Simulation summary

[harmonic transition-state theory on r2SCAN+rVV10//rev-vdW-DF2] reaction Ir(cyclo[C(CHCH3)CHCHCHCH])* → Ir* + cyclo[C(CHCH3)CHCHCHCH]* on Ir(111) precovered with 5.8 O per nm², in-plane cell area 1.03 nm² (remark: the same calculation in rev-vdW-DF2 missed its lab check on clean surfaces' barriers; the path may rise further; only an estimate, as no saddle converged): lg(k_fwd/s⁻¹) at 200 °C = -5.1, lg(k_fwd/s⁻¹) at 300 °C = -2.4, lg(k_fwd/s⁻¹) at 400 °C = -0.6, log10 of the site-normalized backward rate constant in s⁻¹ at unit coverages, 300 °C = -2.9
[harmonic transition-state theory on optB88-vdW//rev-vdW-DF2] decomposition of surface-bound BH2Cl to surface-bound BHCl and hydrogen adatom on Mo(111) (remark: the same calculation in rev-vdW-DF2 missed its lab check on barriers; the barrier may be far too high, as the path may not begin at the reactant's lowest pose; a reactant or product has no intact minimum; further bonds break past the saddle): lg(k_fwd/s⁻¹) at 200 °C = 8.7, lg(k_fwd/s⁻¹) at 300 °C = 9.5, lg(k_fwd/s⁻¹) at 400 °C = 10.1, log₁₀ of the surface reaction probability per collision from the gas phase at 300 °C = 0.0
[harmonic transition-state theory on rev-vdW-DF2] the reaction ZnCl* → Zn* + Cl* on Ru(0001) (remark: this method missed its lab check on barriers): lg(k_fwd/s⁻¹) at 200 °C = 11.9, lg(k_fwd/s⁻¹) at 300 °C = 11.9, lg(k_fwd/s⁻¹) at 400 °C = 11.9, log10 of the site-normalized backward rate constant in s⁻¹ at unit coverages, 300 °C = 7.3
[harmonic transition-state theory on optB88-vdW//rev-vdW-DF2] the reaction Rh(EtCp)(cod)* → Rh(cyclo[CCH2CH2CHCHCH2CH2CH])(EtCp)* + H* on Rh(211), cod: 1,5-cyclooctadiene (remark: the same calculation in rev-vdW-DF2 missed its lab check on barriers): lg(k_fwd/s⁻¹) at 200 °C = 8.1, lg(k_fwd/s⁻¹) at 300 °C = 8.9, lg(k_fwd/s⁻¹) at 400 °C = 9.5, log10 of the site-normalized backward rate constant in s⁻¹ at unit coverages, 300 °C = 3.4, log₁₀ of the surface reaction probability per collision from the gas phase at 300 °C = 0.0
[harmonic transition-state theory on RPBE//rev-vdW-DF2] reaction Al(N(CH3)2)2(Me-amd)* → Al(N(CH3)2)(Me-amd)* + N(CH3)2* on Al-terminated θ-CuAl2(001), Me-amd: N,N'-dimethylacetamidinate: lg(k_fwd/s⁻¹) at 200 °C = 7.0, lg(k_fwd/s⁻¹) at 300 °C = 8.2, lg(k_fwd/s⁻¹) at 400 °C = 9.1, log10 of the site-normalized backward rate constant in s⁻¹ at unit coverages, 300 °C = 6.2, log₁₀ of the surface reaction probability per collision from the gas phase at 300 °C = -15.7
[harmonic transition-state theory on RPBE//rev-vdW-DF2] splitting of chemisorbed CHCHC into adsorbed C2H2 and adsorbed C on C54-TiSi2(111) terminated by Si (remark: the saddle has no imaginary mode on a rigid slab): lg(k_fwd/s⁻¹) at 200 °C = 0.5, lg(k_fwd/s⁻¹) at 300 °C = 2.7, lg(k_fwd/s⁻¹) at 400 °C = 4.3
[harmonic transition-state theory on optB88-vdW//rev-vdW-DF2] the reaction Si2H6* → 2 SiH3* on Cu(111) (remark: the same calculation in rev-vdW-DF2 missed its lab check on barriers; an adsorbate has partly split; it probably has a faster way to split): lg(k_fwd/s⁻¹) at 200 °C = 12.5, lg(k_fwd/s⁻¹) at 300 °C = 12.6, lg(k_fwd/s⁻¹) at 400 °C = 12.7
[harmonic transition-state theory on r2SCAN+rVV10//rev-vdW-DF2] decomposition of surface-bound CHCHO to surface-bound C2H2 and oxygen adatom on Co(0001) (remark: the same calculation in rev-vdW-DF2 missed its lab check on barriers): lg(k_fwd/s⁻¹) at 200 °C = 4.8, lg(k_fwd/s⁻¹) at 300 °C = 6.3, lg(k_fwd/s⁻¹) at 400 °C = 7.3, log10 of the site-normalized backward rate constant in s⁻¹ at unit coverages, 300 °C = -1.8
[harmonic transition-state theory on r2SCAN+rVV10//rev-vdW-DF2] surface reaction CoI* ⟶ Co* + I* on the Co/Si-terminated CoSi(100) slab (remark: the same calculation in rev-vdW-DF2 missed its lab check on barriers; the energy of spin polarization is rev-vdW-DF2's; the slab's lower magnetic state isn't used): lg(k_fwd/s⁻¹) at 200 °C = 2.3, lg(k_fwd/s⁻¹) at 300 °C = 4.0, lg(k_fwd/s⁻¹) at 400 °C = 5.3, log10 of the site-normalized backward rate constant in s⁻¹ at unit coverages, 300 °C = 11.5
[harmonic transition-state theory on rev-vdW-DF2] decomposition of surface-bound CH2NH2 to surface-bound CH2 and NH2 on silicon-terminated tetragonal MoSi2(112) (remark: this method missed its lab check on barriers): lg(k_fwd/s⁻¹) at 200 °C = 3.0, lg(k_fwd/s⁻¹) at 300 °C = 4.8, lg(k_fwd/s⁻¹) at 400 °C = 6.0, log10 of the site-normalized backward rate constant in s⁻¹ at unit coverages, 300 °C = -3.6